First-principles data

Within PBEsol, neutral Vac<sub>Si</sub> in Si<sub>2</sub>N<sub>2</sub>O (space group No. 36) (30-atom cell, chemical potentials of the pure elements) is found to have an E<sub>f</sub> of 13.3 eV.